First-principles data

Formula	Space group	Functional	Remark	Formation energy [eV per atom]
Co4Cu3Ge2	P-3m1, trigonal	MS0	doubtful: it includes the strain energy of another functional's geometry	-0.10
HfNa2Cl4Br2	I4/m, tetragonal	r2SCAN	-	-1.99
Zn3Hg2Cd3S8	P3m1, trigonal	WC	doubtful: it includes the strain energy of another functional's geometry	-0.56
Hg6SnS3Te4	Cm, monoclinic	PBEsol	-	-0.10
BiBa2SbO6	R-3, rhombohedral	PBEsol	-	-2.11
NiCo3Mn4	P4/mmm, tetragonal	HSE06	doubtful: the cell isn't fully relaxed	-0.14
ZnRu2Y2	Immm, orthorhombic	PBEsol	-	-0.31
NbCo2Cu	Fm-3m	SevenNet-0 (machine-learned potential)	-	-0.04
defect stannite Ga2ZnS4	-	r2SCAN+D4	-	-0.95
KO8	I4mm, tetragonal	HSE06	-	0.10
Al4As3Sb	Amm2	r2SCAN	-	-0.50
TaHfRu6	P4/mmm	PBEsol	-	-0.17